DFT results

Within one-shot HSE06 on r²SCAN+rVV10 orbitals and geometries, an isolated slab of 6 cation layers cleaved from bulk Fm-3m fluorite CeO2 parallel to (111) (1×2 cell, bare, doped with 1 Zr for Ce per 102 Å² cell, dopants in the second cation layer) (remark: not checked against measurements) is found to have a solution energy (taking up monoclinic ZrO2 and giving off fluorite CeO2) of 0.618 eV per Zr.